Simulation summary

At the LDA level, CdSnTe<sub>2</sub> (No. 123) shows a C<sub>13</sub> of 21.43 GPa, a C<sub>33</sub> of 133.0 GPa, a C<sub>44</sub> of 16.14 GPa, a polycrystalline Poisson's ratio ν (Hill average) of 0.296, a longitudinal sound velocity v<sub>l</sub> (polycrystalline) of 3.647 km/s and a transverse elastic wave velocity in the polycrystal of 1.964 km/s.
At the r²SCAN level, La2FeIr4Ge3 (P-4m2) (remark: not the ground state) shows a C<sub>13</sub> of 126.9 GPa, a C<sub>33</sub> of 228.4 GPa, a C<sub>44</sub> of 61.80 GPa, a maximum local spin moment of 3.043 Bohr magnetons, a polycrystalline Poisson's ratio ν (Hill average) of 0.341 and a longitudinal sound velocity v<sub>l</sub> (polycrystalline) of 4.462 km/s.
At the r²SCAN level, WFeIr<sub>2</sub> (No. 123) shows a C<sub>13</sub> of 246.3 GPa, a C<sub>33</sub> of 588.0 GPa, a C<sub>44</sub> of 257.9 GPa, a polycrystalline Poisson's ratio ν (Hill average) of 0.243, a longitudinal sound velocity v<sub>l</sub> (polycrystalline) of 5.843 km/s and a transverse elastic wave velocity in the polycrystal of 3.404 km/s.
At the PBEsol level, MgIn<sub>2</sub>SiO<sub>6</sub> (No. 148) shows a C<sub>13</sub> of 58.68 GPa, a C<sub>33</sub> of 270.4 GPa, a C<sub>44</sub> of 79.45 GPa, a polycrystalline Poisson's ratio ν (Hill average) of 0.248, a longitudinal sound velocity v<sub>l</sub> (polycrystalline) of 6.725 km/s and a transverse elastic wave velocity in the polycrystal of 3.894 km/s.